Simulation summary

orthorhombic CCa2GaNi2 in Immm, orthorhombic, (100) face, 6.0 Å film; DFT (PBEsol); E_surf 1.4 J/m²